Simulation summary

transition-state theory on r2SCAN+rVV10 run on methylated amorphous SiO2 (a model of SiOCH), with 2.8 Si-CH3 and 1.4 OH per nm², carrying the product of O-H* + Ru(cymene)(chd) → O-Ru(cymene)(chd·H)*, H2 adsorbed, 1.45 nm² cell (remark: not checked against measurements; one patch of a glass that a learned potential made; the slab may have a lower form) finished: log10 of the desorption prefactor of the molecularly adsorbed species in s⁻¹ at 250 °C = 12.9, log10 of the rate constant for non-dissociative desorption in s⁻¹ at 250 °C = 13.0, log10 of the rate constant for non-dissociative desorption in s⁻¹ at 350 °C = 13.0, log10 of the rate constant for non-dissociative desorption in s⁻¹ at 450 °C = 12.9
transition-state theory on r2SCAN+rVV10 run on bare W(110), H2 adsorbed on a full inhibitor layer of butanethiol (bound by BuSH → C4H9* + S* + ½ H2; 2.7 per nm²), 1.48 nm² cell (remark: this method missed its lab check on layers' densities and losses) finished: log10 of the desorption prefactor of the molecularly adsorbed species in s⁻¹ at 250 °C = 12.1, log10 of the rate constant for non-dissociative desorption in s⁻¹ at 150 °C = 12.2, log10 of the rate constant for non-dissociative desorption in s⁻¹ at 250 °C = 12.2, log10 of the rate constant for non-dissociative desorption in s⁻¹ at 350 °C = 12.2, log10 of the rate constant for non-dissociative desorption in s⁻¹ at 450 °C = 12.2
transition-state theory on r2SCAN+rVV10 run on AlN(0001), with NH2 on three in four of the top Al atoms and NH3 on the rest, carrying the product of Mo(CO)6 → Mo(CO)5* + CO, H2 adsorbed, 1.00 nm² cell (remark: not checked against measurements; the polar slab has an unscreened field) finished: log10 of the desorption prefactor of the molecularly adsorbed species in s⁻¹ at 250 °C = 11.9, log10 of the rate constant for non-dissociative desorption in s⁻¹ at 150 °C = 12.0, log10 of the rate constant for non-dissociative desorption in s⁻¹ at 250 °C = 12.0, log10 of the rate constant for non-dissociative desorption in s⁻¹ at 350 °C = 12.0, log10 of the rate constant for non-dissociative desorption in s⁻¹ at 450 °C = 11.9
transition-state theory on r2SCAN+rVV10 run on clean TiN(100), MoO2Cl2 adsorbed on a full inhibitor layer of pyrrole (bound by pyrrole → C4H4N* + ½ H2; 3.9 per nm²), less one molecule per cell,, 1.78 nm² cell (remark: not checked against measurements; with estimated vibrations) finished: log10 of the desorption prefactor of the molecularly adsorbed species in s⁻¹ at 400 °C = 19.1
transition-state theory on r2SCAN+rVV10 run on amorphous HfO₂ surface with an OH density of 6.7 nm⁻², H2 adsorbed on a full inhibitor layer of bis(dimethylamino)dimethylsilane (bound by SiMe2(NMe2)2 + H* → SiC4H12N* + C2H7N; 1.7 per nm²), 1.19 nm² cell (remark: this method missed its lab check on layers' densities and losses; one patch of a glass that a learned potential made) finished: log10 of the desorption prefactor of the molecularly adsorbed species in s⁻¹ at 250 °C = 12.0, log10 of the rate constant for non-dissociative desorption in s⁻¹ at 150 °C = 12.4, log10 of the rate constant for non-dissociative desorption in s⁻¹ at 250 °C = 12.3, log10 of the rate constant for non-dissociative desorption in s⁻¹ at 350 °C = 12.2, log10 of the rate constant for non-dissociative desorption in s⁻¹ at 450 °C = 12.2
transition-state theory on r2SCAN+rVV10 run on a-TiO₂ surface terminated by OH (4.1 nm⁻²), with Ru(PhEt)(Et-chd) anchored through Ru to the O of a surface O-H group whose H has moved to the Et-chd ligand, H2 adsorbed, 1.46 nm² cell (remark: not checked against measurements; one patch of a glass that a learned potential made; the precursor's own reaction is doubtful) finished: log10 of the desorption prefactor of the molecularly adsorbed species in s⁻¹ at 250 °C = 12.6, log10 of the rate constant for non-dissociative desorption in s⁻¹ at 150 °C = 12.6, log10 of the rate constant for non-dissociative desorption in s⁻¹ at 250 °C = 12.6, log10 of the rate constant for non-dissociative desorption in s⁻¹ at 350 °C = 12.6, log10 of the rate constant for non-dissociative desorption in s⁻¹ at 450 °C = 12.6
transition-state theory on r2SCAN+rVV10 run on amorphous Si₃N₄ film surface with NH₂ and NH site densities of 4.3 and 4.3 nm⁻², respectively, H2 adsorbed on a full inhibitor layer of hexafluoroacetylacetone (enol) (bound by Hhfac + NH2* → C5HO2F6* + NH3; 1.7 per nm²), 1.16 nm² cell (remark: this method missed its lab check on layers' densities and losses; one patch of a glass that a learned potential made; the slab has a lower form) finished: log10 of the desorption prefactor of the molecularly adsorbed species in s⁻¹ at 250 °C = 12.0, log10 of the rate constant for non-dissociative desorption in s⁻¹ at 150 °C = 12.4, log10 of the rate constant for non-dissociative desorption in s⁻¹ at 250 °C = 12.3, log10 of the rate constant for non-dissociative desorption in s⁻¹ at 350 °C = 12.3, log10 of the rate constant for non-dissociative desorption in s⁻¹ at 450 °C = 12.2